DFT results

- ferroelectric Pca2_1 Hf0.5Zr0.5O2(001) film sandwiched between W(110) electrodes under short-circuit conditions, 8 cation planes thick, ordered alloy, bcc W strained to fit the film, abrupt single-domain model, polarization counted from cubic fluorite, with Ti in place of all the outermost cations at its top interface: r2SCAN+rVV10 (remark: not checked against measurements; such voltages were far off in lab checks, mostly with the wrong sign) built-in bias from the top-minus-bottom electron barrier difference at zero electric displacement 0.15 V
- shorted Hf0.5Zr0.5O2-based FeCAP (Pca21 phase, (111) orientation) with Pt(111) electrodes, 6 cation planes thick, ordered alloy, fcc Pt strained to fit the film, abrupt single-domain model, polarization counted from cubic fluorite, with 1/2 H added for each outermost cation at its top interface: RPBE on r2SCAN+rVV10 geometries (remark: not checked against measurements; an electrode reconstructed; such voltages were far off in lab checks, mostly with the wrong sign) built-in bias from the top-minus-bottom electron barrier difference at zero electric displacement -0.23 V